Computed values

NiB (Cmcm), temperature: 1600; PET-MAD corrected by r²SCAN; difference between the largest and the smallest expansion along the cell's axes, from 300 K to 1600 K, in dynamics under a potential corrected by DFT 8.3 10⁻⁶/K